Simulation summary

| crystal | symmetry | theory | remark | result |
|---|---|---|---|---|
| Sc4RhPd2Zn | R-3m | r2SCAN | - | elastic constant C11 171 GPa; elastic constant C12 89.3 GPa; elastic constant C13 83.5 GPa; elastic constant C33 176 GPa; elastic constant C44 45.3 GPa; elastic constant C14 -1.8 GPa |
| Au1 Ga7 La2 | #115 | r2SCAN | - | E_form -0.64 eV per atom |
| Ge2 Pd6 Sb1 | #189 | r2SCAN | - | real dielectric function ε1(633 nm) -2.1; imaginary dielectric function ε2(633 nm) 23 |
| Ag1 Br8 K1 La2 | #10 | r2SCAN+rVV10 | - | E_form -1.84 eV per atom |
| Cu1 Se1 Te2 Y4 | #10 | r2SCAN+rVV10 | - | electron occupation of the 5p subshell per tellurium atom 4.5; band center ε_5p − EF of occupied Te states -3.94 eV; electron occupation of the 4p subshell per selenium atom 4.6; band center ε_4p − EF of occupied Se states -4.80 eV |
| Ag1 O6 Sn1 Te1 | #15 | r2SCAN | - | convex hull distance ΔE_hull 40 meV/atom; cohesive energy 3.89 eV per atom; ρ 6.41 g/cm3; heat of formation with spin-orbit effects included -1.057 eV per atom |
| LiC5H3O2N4·2H2O | P1 | HSE06 | - | theoretical band-gap energy 4.29 eV |
| C6H12N6O8Pt | #14 | r2SCAN+rVV10 | - | average Bader volume per Pt atom 19.2 Å³; average Bader volume per C atom 4.4 Å³; average Bader volume per O atom 15.2 Å³; average Bader volume per N atom 15.5 Å³; average Bader volume per H atom 2.8 Å³ |
| ErSi (erbium monosilicide) | #63 | r2SCAN | 4f levels left out | theoretical band-gap energy 0.00 eV |
| F12 K2 Mo1 V3 | #166 | HSE06 | - | maximum absolute site-projected moment within V spheres 2.03 μ_B; maximum absolute site-projected moment within Mo spheres 1.76 μ_B |
| ordered Rb0.5Li0.5NH2SO3 | #2 | r2SCAN | - | N–H nearest-neighbor distance 1.02 angstrom; S–O nearest-neighbor distance 1.45 angstrom; Li–O nearest-neighbor distance 1.90 angstrom; Rb–O nearest-neighbor distance 2.88 angstrom |
| Au1 O1 Se1 Y1 | #4 | r2SCAN | - | CBM effective mass 1.10 m_0 |
| Ag1 Ba1 La1 Se2 Te1 | #63 | r2SCAN+rVV10 | - | m*h,a 0.29 m_0; hole mass parallel to the c-axis 1.1 m_0; effective hole mass parallel to b 2.7 m_0 |
| Fe1 Ge4 La2 Pt3 | #115 | r2SCAN | - | Pt–Ge nearest-neighbor distance 2.51 angstrom; Fe–Ge nearest-neighbor distance 2.53 angstrom; La–Pt nearest-neighbor distance 3.32 angstrom |
| LaPdHg | P-62m | r2SCAN | - | modulus of rigidity (G) 24.7 GPa; E 67.4 GPa; Poisson ratio (ν) 0.36; ρ 10.4 g/cm3; incompressibility K 82.1 GPa; universal anisotropy 0.21 |
| Na2Rh2ZrO6 | C2/m | r2SCAN | - | splitting of the top two valence bands 0.11 eV |
| In2 Na1 O6 Sb1 | #146 | r2SCAN shifted to the HSE06 gap | - | photon energy hν at the 1 per micron onset of direct absorption 3.75 eV; theoretical absorption threshold measured from the band-gap energy 0.55 eV; photon energy hν at the 10 per micron onset of direct absorption 4.46 eV; coefficient of direct absorption for 589 nm light 0.00 per μm; ideal solar cell efficiency η (thickness L = 0.5 μm, direct absorption) 0.9 % |
| Li2Mg8Ni | C2/m | r2SCAN | - | Ni 3d partial density of states at the Fermi level per eV per Ni atom 0.41 |
| C7H5CdN3S2 | #14 | r2SCAN+rVV10 | - | CBM effective mass 27.00 m_0 |
| Zr6In2C | P4/mmm | r2SCAN | - | real dielectric function ε1(633 nm) 7.3; imaginary dielectric function ε2(633 nm) 22 |
| C1 Na2 O7 P1 Tl1 | #11 | r2SCAN shifted to the HSE06 gap | - | refractive index extrapolated to infinite wavelength 1.66; ε∞ 2.76; real part of the complex refractive index at 589 nm 1.69; birefringence in the long-wavelength limit 0.064; Δn at 589 nm 0.062; Abbe coefficient 29 |
| Cu3 Nb1 Se2 Te2 | #35 | r2SCAN+rVV10 shifted to the HSE06 gap | - | refractive index extrapolated to infinite wavelength 2.96; ε∞ 8.76; real part of the complex refractive index at 589 nm 3.51; birefringence in the long-wavelength limit 0.139; Δn at 589 nm 0.230; photon energy hν at the 1 per micron onset of direct absorption 2.34 eV |
| CuNi2Br6 | P-1 | HSE06 | - | maximum absolute site-projected moment within Ni spheres 1.64 μ_B; maximum absolute site-projected moment within Cu spheres 0.58 μ_B; maximum absolute site-projected moment within Br spheres 0.16 μ_B |
| Cu1 Dy2 Ge6 | #38 | r2SCAN | - | imaginary part of the interband dielectric function at 0.5 eV 77; imaginary part of the interband dielectric function at 0.75 eV 73; imaginary part of the interband dielectric function at 1 eV 52; imaginary part of the interband dielectric function at 1.25 eV 35; imaginary part of the interband dielectric function at 1.5 eV 30; imaginary part of the interband dielectric function at 2 eV 23 |
| Bi1 In2 O8 Sb1 | #65 | r2SCAN + spin-orbit coupling | - | r2SCAN+SOC band gap 0.34 eV |
| In3 Pm2 Se6 Tb1 | #12 | r2SCAN+rVV10 | - | average volume per atom 28.9 A^3/atom |
| Rb3Bi3UTe8 | R-3m | r2SCAN+rVV10 | - | magnetization M 0.00 μB/atom |
| Ag3 Ba1 Ca2 | #123 | r2SCAN | - | zz component of the Ba electric-field-gradient tensor in its principal axis system -8.93 ×10²¹ V/m²; barium electric field gradient (EFG) asymmetry parameter 0.00; Ba quadrupolar coupling magnitude 50.9 MHz; highest zero-field quadrupole resonance frequency of the Ba nuclei 25.5 MHz; zz component of the Ca electric-field-gradient tensor in its principal axis system 1.68 ×10²¹ V/m²; calcium electric field gradient (EFG) asymmetry parameter 0.00 |
| Al2 Au4 La3 | #12 | r2SCAN | - | La 5d partial density of states at the Fermi level per eV per La atom 0.91; La 4f partial density of states at the Fermi level per eV per La atom 0.14; Au 5d partial density of states at the Fermi level per eV per Au atom 0.077; Al 3p partial density of states at the Fermi level per eV per Al atom 0.83 |
| Ga1 Ni2 Rh1 | #123 | r2SCAN | - | absorption cross section per particle volume (C_abs/V) for a small sphere immersed in water, 400 to 700 nm 15 μm²/μm³; absorption cross section per particle volume (C_abs/V) for a small sphere immersed in water, 700 to 1350 nm 4.8 μm²/μm³ |
| perovskite YbCoO3 | - | r2SCAN+U | - | electron effective mass along b 11 m_0 |
| Np2 P4 Pu1 Sc1 | #10 | r2SCAN | - | average volume per atom 22.6 A^3/atom |